According to rev-vdW-DF2//r²SCAN+rVV10, the etch step (*Si)2(*SiF)SiF + HF(g) → (*Si)2SiF2 + *SiHF (HF breaking the Si-Si dimer bond; biaxially strained by -2%) on fluorine-passivated Si(100)-2×1 surface with one fluorine atom on each dimer atom (supercell cross-section 1.14 nm²) (remark: not checked against measurements) has an initial-state adsorption energy E_ad (negative for binding) of -0.34 eV and a reaction energy from separated reactants to product of -1.35 eV.
According to DD-PBE0, Cl on O's site in amorphous In-Zn oxide (In:Zn = 1:3) (at an O site originally bonded to Zn at 1.92 Å, Zn at 2.15 Å, In at 2.17 Å, In at 2.43 Å) (remark: a learned potential made the glass; not checked against measurements; one site in one model) has an O vacancy filling energy relative to ½Cl2 (q = 0 empty, q = +1 filled, E_F at the CBM, negative if exothermic) of -1.38 eV and an O vacancy filling energy relative to ½Cl2 (q = +2 empty, q = +1 filled, E_F at the CBM, negative if exothermic) of -1.86 eV.
According to r²SCAN on r²SCAN+rVV10 geometries, a surface Mo atom (bonded to 2 O and 10 Mo, and to Cl of the adsorbate; 1.1 Å below the adsorbate-free surface's top heavy atom; one of 2 alike) beside reacted MoCl5 (split into Cl4Mo (on Mo and O) and Cl (on Mo)) on p(2×1)-O/Mo(110) (0.5 ML, threefold hollow) (areal coverage of 0.89 per square nanometer) (remark: other products may be lower) has a Mo Bader charge (ground state) of 0.67 e, a QTAIM charge of Mo in the presence of the core hole, including the hole's charge of 0.21 e and a difference between the highest and lowest initial-state Mo 3d5/2 shifts of like atoms of 0.12 eV.
At the optB88-vdW//rev-vdW-DF2 level, the reaction Co(tmeda)Cl2* + AlI3* → Co(tmeda)Cl* + AlClI3* on Al/Co-terminated CoAl(110) (tmeda: tetramethylethylenediamine) (remark: the same calculation in rev-vdW-DF2 missed its lab check; an adsorbate has partly split; only an estimate, as no saddle converged; further bonds break past the saddle) shows an activation barrier with respect to the separately adsorbed reactants of 0.13 eV.
At the HSE06 on r²SCAN geometries level, a Ga atom (neighbours O at 1.82, 1.83, 1.83 and 1.85 Å; nearest metal Zn at 3.03 Å; 4.66 Å from the defect) at an O vacancy holding one H (charge 0; as H on metal; the missing O was bonded to 3 Ga; nearest metals Ga at 1.7 Å, Ga at 1.7 Å, Ga at 2.0 Å, Ga at 3.3 Å and Zn at 3.4 Å) in amorphous ternary oxide containing gallium and zinc in a mole ratio of 2 to 1 (remark: a learned potential made the glass; this form is never the stable one in HSE06) shows a l = 0 component of the spin population in the atom's PAW augmentation sphere of 0.002 electrons, a n_p↑ − n_p↓ within the atomic PAW sphere of 0.002 electrons and an on-site d spin population (PAW sphere) of 0.001 electrons.
According to ωB97X-D3(BJ), an intermediate in the gas-phase ligand-exchange reaction HfF4 + AlCl3 → HfClF3 + AlCl2F (on the singlet surface, new bonds made with the old ones still present) has a hafnium–fluorine distance for the bond that the reaction cleaves of 2.16 Å, a Hf-F MBO (bond broken on reaction) of 0.39, an aluminum–chlorine distance for the bond that the reaction cleaves of 2.26 Å, an Al-Cl MBO (bond broken on reaction) of 0.69, a r(Hf–Cl) for the bond made in the reaction of 2.55 Å and a Mayer bond order for the hafnium–chlorine bond established in the course of the reaction of 0.57.
At the PBE0-D3(BJ)/SMD//B3LYP-D4 level, the aqueous SiH(SiH3)2-SiH3 + H2O reaction assisted by NH3 (Si–Si cleavage in a cluster model of silicon) (associative pathway, 3 additional explicit waters, etchant concentration 1 mol/L) (remark: this method missed its lab check) shows a Gibbs free energy of the reactant complex relative to the separated reactants at 25 °C of 29.4 kJ mol⁻¹, a first transition-state free energy referenced to the reactants at infinite separation (silicon–oxygen bond formation, 25 °C) of 82.0 kJ mol⁻¹, a relative Gibbs energy of intermediate 1 (adduct, 25 °C, separated reactants = 0) of 69.5 kJ mol⁻¹, a ΔG_TS2 (Si-Si breaking, T = 25 °C, relative to the free reactants) of 100.0 kJ mol⁻¹, a relative Gibbs energy ΔG of INT2 (bond cleaved, incoming group bound to the central atom, 25 °C, separated reactants as zero) of 84.2 kJ mol⁻¹ and a free energy of the H-transfer transition state TS3 relative to the isolated reactants at 25 °C of 84.9 kJ mol⁻¹.
According to r2SCAN, Th at the Ir(111)/β-Si3N4(0001) coincidence interface (preferred interstitial site, one solute in every 1.60 nm², 25:3 surface cells coincident, 30° twist, Si3N4 lattice strained by 3.2% and 3.2%) (remark: not checked against measurements; an idealized interface, with no sites tried inside the Si3N4) has a segregation energy from substitutional solution in bulk iridium (negative when the solute is bound) of -5.63 eV.
According to transition-state theory on optB88-vdW//r²SCAN+rVV10 (no better than guessing on published processes), the initial uptake of SiH2I2 after the inhibitor (dimethylamino)trimethylsilane (100 Pa; a layer with a one-molecule gap in each cell wherever it stays, which leaves SiOCH with none) on bare Cu(111) versus methylated amorphous SiO2 (a model of SiOCH), with 2.8 Si-CH3 and 1.4 OH per nm² (precursor at 10 Pa) (remark: r2SCAN+rVV10 missed its lab check on sticking probabilities; first steps on ideal surfaces, not a film's selectivity; one patch of a glass that a learned potential made; the slab may have a lower form; this approach missed its lab check on selectivity; uptake on Cu(111) may be too high) has an orders of magnitude by which uptake on Cu(111) is faster than on SiOCH at 250 °C of 8.3, an orders of magnitude by which uptake on Cu(111) is faster than on SiOCH at 400 °C of 7.7 and an orders of magnitude by which uptake on Cu(111) is faster than on SiOCH at 550 °C of 7.3.
At the optB88-vdW//rev-vdW-DF2 level, the (101) surface plane of Mo5Si3 [I4/mcm] (outer planes as cut: Si/Mo/Mo/Si at depths of 0.0/0.4/1.1/1.5 Å, axes: 9.7 × 9.7 × 4.9 Å) (remark: not checked against measurements) shows an E_surf (at mid-range chemical potentials) of 2.4 J/m².
At the r2SCAN level, an O atom (bonded to 3 In and 1 Zn; 3.80 Å from the defect) at interstitial H (charge +1; as a hydroxyl; nearest metals Zn at 2.4 Å, Zn at 2.6 Å, In at 2.6 Å, In at 2.8 Å and In at 3.0 Å) in amorphous ternary oxide containing indium and zinc in a mole ratio of 1 to 1 (remark: not checked against measurements; a learned potential made the glass; without the cell's charged background, about 0.2 eV higher per unit of positive charge; with the core hole its sign may differ) shows an initial-state O 1s binding energy relative to the average for oxygen in the defect-free film of 0.57 eV and an O 1s binding energy shift in the initial-state approximation, relative to the same atom without the defect of 0.12 eV.
At the a mean-field microkinetic model on r²SCAN+rVV10//rev-vdW-DF2 (worse than guessing on published processes) level, thermal ALD cycle Ru(CH2CHCHCH2)(CO)3/purge/NH3/purge/H2/purge for Ru growth on Ru(0001) (doses: 10 Pa for 2 s then 100 Pa for 10 s then 100 Pa for 10 s, with 5 s purges) (remark: this model missed its lab check; the precursor already loosens a ligand as it lands; the model has no sink for the precursor's carbon, so any that stays limits growth; no sign that the precursor is stable) shows a highest temperature of the ALD window, scanned from 50 to 400 °C of 400 °C.
At the transition-state theory on r²SCAN+rVV10 level, the reaction [C2H5O]* + MoO2Cl2 → Cl* + [C2H5O]MoO2Cl at a full inhibitor layer of ethanol (bound by EtOH + OH* → C2H5O* + H2O; 3.4 per nm²) on amorphous WO3 with 4.1 OH per nm² (a model of tungsten's native oxide) (1.46 nm² cell, gas at 10 Pa) (remark: not checked against measurements; from a constrained structure, not a true saddle; one patch of a glass that a learned potential made; the products lie above the transition state; with estimated vibrations) shows a log10 of the prefactor of the reaction from the adsorbed state in s⁻¹ at 400 °C of 13.2 and a log k (base 10, k in s⁻¹) for the surface reaction from the adsorbed state at 400 °C of -2.8.
At the PBEsol level, Pca2_1 ZrO2:(Gd,Ge) with 12.5% Gd and 6.25% Ge on the cation sublattice and 3.12% charge-compensating V_O on the O sublattice (zero stress, one Zr26Gd4Ge2O62 special quasirandom structure (SQS)) (remark: not checked against measurements; the polar phase is strongly distorted) shows a B_VRH of 179 GPa and a polycrystalline shear modulus in the Hill approximation of 76 GPa.
At the r²SCAN+rVV10 level, a vacuum-separated HfO2 (100) slab containing 6 cation planes and constructed from the antipolar orthorhombic structure (space group Pbca) (hkl for a 10.0 × 5.2 × 5.0 Å cell, 1 O_ads (peroxo) per 26 Å² cell per side) (remark: not checked against measurements) shows a mean bond length of peroxide O bound to 2 cations (at the surface) of 2.21 Å and a mean Bader charge of peroxide O bound to 2 cations (at the surface) of -0.69 e.
At the HSE06 level, wurtzite AlN with O on 12.5% of the anion sites and compensating vacancies on 4.17% of the cation sites (stress-free, Al46N42O6 cell) (remark: this method missed its lab check) shows a calculated band gap E_g (counting any defect levels) of 4.5 eV.
According to r2SCAN, C replacing Si at the (101) twin boundary in NiSi with the MnP structure (1 solute atom per 1.01 nm²) (remark: not checked against measurements; the fracture surfaces are metastable) has a Rice-Wang ΔW_sep per solute, no solute migration to a better surface site after cleavage (< 0 embrittling) of -0.49 eV, a change in work of separation per area, solute retained at the site exposed by cleavage of -0.08 J/m² and an as-cleaved fracture-surface segregation energy relative to substitutional solute in bulk NiSi (negative = attractive) of -0.95 eV.
According to PBEsol ΔSCF on HSE06 geometries, an O atom (bonded to 1 H at 1.04 Å, 1 C at 1.53 Å and 1 Si at 1.79 Å; bonded to the added H; 0.3 Å into the amorphous SiO2 from the interface) at interstitial H (charge +1; 0.5 Å into the amorphous SiO2 from the interface) in a stack of SiO2/4H-SiC(1-100) stack (remark: atoms' shifts narrowly missed their lab check; one small model of the interface) has a ΔBE(O 1s) vs. the interior mean of defect-free amorphous SiO2 of 2.18 eV, an O 1s binding energy shift due to initial-state effects, relative to the line averaged over the interior of the amorphous SiO2 before the defect is introduced of 3.15 eV and a final-state term in ΔE_B(O 1s), taking the interior mean of the defect-free amorphous SiO2 as zero of -0.97 eV.
According to RPBE//rev-vdW-DF2, the reaction C6H6* → cyclo[CCHCHCHCHCH]* + H* on Si-terminated Mo3Si(110) has an E_TS relative to the gas-phase reactant of 1.31 eV.
At the rev-vdW-DF2//r²SCAN+rVV10 level, the reaction Al(CH3)2* + F* → Al vacancy + AlF(CH3)2(g) at a top Al atom (originally bonded to 5 F) on amorphous AlF3 (1.39 nm² cell) (remark: not checked against measurements; a state may be metastable; one site of one small amorphous model) shows an E_des(etch product) of 2.56 eV.
At the DD-PBE0 on HSE06 geometries level, N on O's site next to N on O's site in bixbyite In2O3 [Ia-3] (charge +3, spin 1/2, about C1 symmetry, nucleus: In with 5 O at 2.08 to 2.17 Å, 2.75 Å from the atom with the most spin) shows an e²Qq/h of ¹¹⁵In of 232 MHz and a spin-up minus spin-down electron count in the atom's Voronoi cell of 0.005 electrons.
At the r²SCAN+rVV10 level, the reaction [C2H3O2]* + Hf(NEtMe)4 → NEtMe* + [C2H3O2]Hf(NEtMe)3 (Hf(NEtMe)4 = tetrakis(ethylmethylamido)hafnium) at a full inhibitor layer of acetic acid (bound by AcOH + OH* → C2H3O2* + H2O; 3.4 per nm²), less one molecule per cell, on non-crystalline SiO2 with 4.1 surface OH groups per square nanometer (simulation cell cross-section 1.45 nm²) (remark: not checked against measurements; from a constrained structure, not a true saddle; one patch of a glass that a learned potential made; the slab has a lower form) shows an energy of the transition state with respect to the separated reactants of -0.36 eV and a surface reaction barrier starting from the adsorbed state of 0.61 eV.
According to LAK on r²SCAN geometries, a Ga atom (bonded to 5 O at 1.87 to 2.03 Å) in amorphous In-Ga-Zn-O (In:Ga:Zn = 1:2:1) (pristine, quenched model 1) (remark: such values missed their lab check; a learned potential made the glass) has a C_Q(⁷¹Ga) of 9.0 MHz.
At the r2SCAN level, an O atom (bonded to 1 In and 2 Zn; to 2 In and 2 Zn without the defect; 3.13 Å from the defect) at an O vacancy holding two H (charge 0; as two H on metals; the missing O was bonded to 1 In, 1 Ga and 1 Zn; nearest metals Ga at 1.7 Å, Zn at 1.8 Å, In at 2.7 Å, Zn at 2.8 Å and In at 3.5 Å) in InGaZnO4 (amorphous, low density, 5.24 g/cm³) (remark: such values missed their lab check; a learned potential made the glass) shows a ¹⁷O C_Q of 3.89 MHz and a η (EFG) of 0.68.
At the r²SCAN + harmonic transition-state theory level, a Si dangling bond (backed by three Si, a centre of the Pb family) near the interface of Si2N2O/Si(001) (0.8 Å into the Si from interface 1, total charge 0, reaction: Si-H + HF → Si-F + H2) (remark: one path at one site in one model; an end point may not be fully relaxed; only H's modes are counted, with one too many at the saddle; no tunnelling; not checked against measurements) shows a hydrogen/deuterium rate ratio of the forward reaction at 125 °C of 1.7, a hydrogen/deuterium rate ratio of the forward reaction at 400 °C of 1.2, a hydrogen/deuterium rate ratio of the back reaction at 125 °C of 1.1 and a hydrogen/deuterium rate ratio of the back reaction at 400 °C of 1.0.
According to ωB97M-V//ωB97X-D3(BJ), the gas-phase dissociative electron attachment e⁻ + OsOF → OsF⁻ + O (remark: not checked against measurements) has a 0 K thermochemical threshold energy of 4.29 eV.
According to ωB97M(2) with measured sublimation enthalpies and rev-vdW-DF2's formation energy of the solid, the reaction 3 Ir(CH2CHCH2)3(g) + 10 SiH2I2(g) → Ir3Si5(s) + 5 SiI4(g) + 9 CH3CHCH2(g) + 11/2 H2(g) (remark: the same calculation in ωB97M-V missed its lab check) has a Δ_rH(298 K) of -9.36 eV.
At the LDA level, polar orthorhombic (Pca21) Hf0.5Zr0.5O2 ((011) film at -2% biaxial strain, one quasi-random Hf16Zr16O64 cell, single domain, axis 1 the long one and 3 along the polarization as counted from fluorite) (remark: not checked against measurements) shows a piezoelectric modulus d33,f of a laterally clamped film along the surface normal of -1.15 pm/V.
At the r2SCAN level, C [Fd-3m] (under a constant hydrostatic pressure of 8 GPa, in shear on (111) along [11-2], other stresses relaxed, stress and strain counted from the hydrostatic state) shows a length of the most stretched C–C bond at 33.2% shear strain of 1.682 Å and a length of the most stretched C–C bond at 34.1% shear strain of 1.711 Å.
At the r²SCAN+rVV10 level, Ca-substituted perovskite SrTiO3 (4 Ca on Sr sites per 8 formula units) (one quasi-random cell, (110) film at 0% biaxial strain, space group Pm) (remark: not checked against measurements; for one orientation of the dopants) shows a maximum O displacement from the ideal position of 0.38 Å.
According to r²SCAN + a wind-force scattering model, the hop of a host Ti atom into an adjacent Ti vacancy in TiSi2 [Cmcm] (jump vector (0, 0, 1) in fractional coordinates, jump length 3.57 Å) (remark: this method missed its lab check; its sign is often wrong in transition metals) has an electromigration wind-force coefficient K, Z*_wind × ρ, with j parallel to the jump vector (negative = force in the direction of electron flow) of -348 μΩ·cm.
At the rev-vdW-DF2 level, Al adatom on a free-standing 1H-NbS2 monolayer containing a single top-layer S vacancy (adsorbed from above) (remark: the same calculation in r2SCAN+rVV10 missed its lab check) shows a z coordinate relative to the sheet's mid-plane of 1.98 Å.